At the HSE level, a scandium–niobium defect pair (Sc_{Zr}–Nb_{Zr}) in monoclinic zirconia (charge -1, spin 1/2, about C1 symmetry, nucleus: Zr with 7 O at 2.04 to 2.29 Å, 3.41 Å from the atom with the most spin) (remark: hardly checked against measurements for such a metal; the isotropic part is numerically unsure by about 3 MHz; the isotropic part lacks core polarization) shows an isotropic hyperfine parameter a for zirconium-91 of -14.5 MHz.